Calculated properties

## Sc-doped monoclinic Hf$_{0.75}$Zr$_{0.25}$O$_{2}$ (P21/c) with Sc on 12.5% of cation sites and charge-compensating vacancies on 3.12% of O sites, fully relaxed, single Hf$_{21}$Zr$_{7}$Sc$_{4}$O$_{62}$ SQS
DFT (r2SCAN) results
remark: not checked against measurements
calculated E$_{g}$ (counting any defect levels): 4.0 eV

## Sr-substituted polar orthorhombic HfO$_{2}$ with Sr on 6.25% of cation sites and 3.12% of the O sites vacant to compensate it, polar-phase (111) in-plane lattice, ε$_{∥}$ = 0%, this phase in its lowest-energy epitaxial orientation, single quasirandom Hf$_{30}$Sr$_{2}$O$_{62}$ supercell
HSE06 on r²SCAN+rVV10 geometries results
remark: not checked against measurements
calculated E$_{g}$ (counting any defect levels): 5.2 eV